| Crystal | Space group | Functional | Formation enthalpy [eV/atom] |
|---|---|---|---|
| TiVC | P4/nmm | SOGGA | -0.58 |